Calculated properties

β-PbF2(111) slab, reaction Pb* + 2 F* + Sn(acac)2(g) → Pb vacancy + PbF(acac)(g) + SnF(acac)(g) at a top Pb atom (originally bonded to 7 F), 1.35 nm² supercell; ωB97M-V//r²SCAN+rVV10 (remark: r2SCAN+rVV10 missed its lab check on which materials etch; the vacancy's form may be peculiar to r2SCAN+rVV10); net reaction energy per atom removed 2.33 eV
(100) ScF3 at the fivefold site, reaction Sc* + 3 F* + Sn(acac)2(g) → Sc vacancy + ScF2(acac)(g) + SnF(acac)(g) at a top Sc atom (originally bonded to 5 F), 1.62 nm² supercell; r²SCAN+rVV10 (remark: this method missed its lab check on which materials etch; the vacancy's form may be peculiar to r2SCAN+rVV10); net reaction energy per atom removed 4.28 eV
α-PdCl2(110), reaction Pd* + 2 Cl* + PMe3(g) → Pd vacancy + PdCl2(PMe3)(g) at a top Pd atom (originally bonded to 4 Cl), 1.55 nm² supercell; r²SCAN+rVV10 (remark: not checked against measurements); net reaction energy per atom removed 1.94 eV
a-HfO2 with an areal fluorine density of 6.7×10¹⁴ cm⁻², reaction Hf* + 4 F* + 2 Hhfac(g) → Hf vacancy + HfF2(hfac)2(g) + 2 HF(g) at a top Hf atom (originally bonded to 5 F and 1 O), 1.19 nm² supercell; HSE06-D3(BJ)//r²SCAN+rVV10 (remark: r2SCAN+rVV10 missed its lab check on which materials etch; one patch of a glass that a learned potential made; the surface is metastable, as it has a lower form); net reaction energy per atom removed 3.54 eV
bulk CoCl2 (space group R-3m), etch reaction CoCl2(s) + CH3OH(g) → CoCl(OCH3)(g) + HCl(g); HSE06-D3(BJ)//r²SCAN+rVV10 (remark: only r2SCAN+rVV10 has a lab check's verdict); net reaction energy per atom removed 3.11 eV
adsorbate-free amorphous Al2O3, reaction Al* + 3 CH3COOH(g) → Al vacancy holding 3 H + Al(CH3COO)3(g) at a top Al atom (originally bonded to 3 O), 1.11 nm² supercell; ωB97M-V//r²SCAN+rVV10 (remark: r2SCAN+rVV10 missed its lab check on which materials etch; one patch of a glass that a learned potential made); net reaction energy per atom removed -3.01 eV
bulk SnF4 (space group I4/mmm), etch reaction SnF4(s) + Hacac(g) → SnF3(acac)(g) + HF(g); rev-vdW-DF2//r²SCAN+rVV10 (remark: only r2SCAN+rVV10 has a lab check's verdict); net reaction energy per atom removed 1.10 eV
(01-12) surface of InF3, reaction In* + 3 F* + 3 Sn(acac)2(g) → In vacancy + In(acac)3(g) + 3 SnF(acac)(g) at a top In atom (originally bonded to 6 F), 1.17 nm² supercell; r²SCAN+rVV10 (remark: this method missed its lab check on which materials etch); net reaction energy per atom removed 2.70 eV
(10-10) surface of LaCl3, reaction La* + 3 Cl* + Hhfac(g) → La vacancy + LaCl2(hfac)(g) + HCl(g) at a top La atom (originally bonded to 8 Cl), 1.96 nm² supercell; RPBE//r²SCAN+rVV10 (remark: r2SCAN+rVV10 missed its lab check on which materials etch); net reaction energy per atom removed 1.79 eV
β-ZrF4(100), reaction Zr* + 4 F* + 4 Sn(acac)2(g) → Zr vacancy + Zr(acac)4(g) + 4 SnF(acac)(g) at a top Zr atom (originally bonded to 6 F), 1.54 nm² cell; HSE06-D3(BJ)//r²SCAN+rVV10 (remark: r2SCAN+rVV10 missed its lab check on which materials etch); net reaction energy per atom removed 2.36 eV
amorphous AlF3, reaction Al* + 3 F* + 2 C2H6(g) → Al vacancy + AlF(C2H5)2(g) + 2 HF(g) at a top Al atom (originally bonded to 5 F), 1.39 nm² cell; ωB97M-V//r²SCAN+rVV10 (remark: r2SCAN+rVV10 missed its lab check on which materials etch; one site of one small amorphous model); net reaction energy per atom removed 8.08 eV
clean Cr2O3(01-12) surface, reaction Cr* + 3 Hacac(g) → Cr vacancy holding 3 H + Cr(acac)3(g) at a top Cr atom (originally bonded to 5 O), 1.32 nm² supercell; ωB97M-V//r²SCAN+rVV10 (remark: r2SCAN+rVV10 missed its lab check on which materials etch); net reaction energy per atom removed -2.36 eV
LiF bulk phase (space group Fm-3m), etch reaction LiF(s) + Hhfac(g) → Li(hfac)(g) + HF(g); RPBE//r²SCAN+rVV10 (remark: only r2SCAN+rVV10 has a lab check's verdict); net reaction energy per atom removed 1.31 eV
β-ZrF4(100) slab with one ZrF4 unit added, reaction Zr* + 4 F* + Al(CH3)3(g) → ZrF3(CH3)(g) + AlF(CH3)2(g) at the added Zr atom (originally bonded to 6 F), 1.54 nm² supercell; RPBE//r²SCAN+rVV10 (remark: r2SCAN+rVV10 missed its lab check on which materials etch); net reaction energy per atom removed 0.05 eV
MgCl2 bulk phase (space group R-3m), etch reaction MgCl2(s) + Hacac(g) → MgCl(acac)(g) + HCl(g); rev-vdW-DF2//r²SCAN+rVV10 (remark: only r2SCAN+rVV10 has a lab check's verdict); net reaction energy per atom removed 1.79 eV
(0001) surface of LaF3, reaction La* + 3 F* + 2 SiCl4(g) → La vacancy + LaFCl2(g) + 2 SiFCl3(g) at a top La atom (originally bonded to 9 F), 1.33 nm² supercell; RPBE//r²SCAN+rVV10 (remark: r2SCAN+rVV10 missed its lab check on which materials etch); net reaction energy per atom removed 2.29 eV
clean MgO(100) surface, reaction Mg* + 2 H(Me2amd)(g) → Mg vacancy holding 2 H + Mg(Me2amd)2(g) (Me2amd = N,N'-dimethylacetamidinate) at a top Mg atom (originally bonded to 5 O), 1.41 nm² supercell; r²SCAN+rVV10 (remark: this method missed its lab check on which materials etch); net reaction energy per atom removed 1.64 eV
HfF4(100) with a single HfF4 unit added, reaction Hf* + 4 F* + PMe3(g) → HfF4(PMe3)(g) at the added Hf atom (originally bonded to 6 F), 1.52 nm² supercell; RPBE//r²SCAN+rVV10 (remark: not checked against measurements); net reaction energy per atom removed -0.70 eV
In2O3 bulk phase (space group Ia-3), etch reaction 1/2 In2O3(s) + 3 HCl(g) + THF(g) → InCl3(THF)(g) + 1.5 H2O(g); RPBE//r²SCAN+rVV10 (remark: only r2SCAN+rVV10 has a lab check's verdict; the last uptake includes an O atom's return to its site); net reaction energy per atom removed -1.81 eV
amorphous GaF3, reaction Ga* + 3 F* + Al(CH3)3(g) → Ga vacancy + GaF2(CH3)(g) + AlF(CH3)2(g) at a top Ga atom (originally bonded to 5 F), 1.39 nm² cell; ωB97M-V//r²SCAN+rVV10 (remark: r2SCAN+rVV10 missed its lab check on which materials etch; one site of one small amorphous model); net reaction energy per atom removed 1.35 eV
(110) surface of MgF2, reaction Mg* + 2 F* + 2 SiBr4(g) → Mg vacancy + MgBr2(g) + 2 SiFBr3(g) at a top Mg atom (originally bonded to 5 F), 1.58 nm² supercell; rev-vdW-DF2//r²SCAN+rVV10 (remark: r2SCAN+rVV10 missed its lab check on which materials etch); net reaction energy per atom removed 4.03 eV
bulk MnCl2 (space group R-3m), etch reaction MnCl2(s) + 2 Hacac(g) → Mn(acac)2(g) + 2 HCl(g); rev-vdW-DF2//r²SCAN+rVV10 (remark: only r2SCAN+rVV10 has a lab check's verdict); net reaction energy per atom removed 1.85 eV
CuCl2 bulk phase (space group C2/m), etch reaction CuCl2(s) + 2 NMe3(g) → CuCl2(NMe3)2(g); rev-vdW-DF2//r²SCAN+rVV10 (remark: only r2SCAN+rVV10 has a lab check's verdict); net reaction energy per atom removed -0.47 eV
δ-ZnCl2(100), reaction Zn* + 2 Cl* + CH3CN(g) → Zn vacancy + ZnCl2(CH3CN)(g) at a top Zn atom (originally bonded to 4 Cl), 1.82 nm² cell; HSE06-D3(BJ)//r²SCAN+rVV10 (remark: not checked against measurements); net reaction energy per atom removed 1.98 eV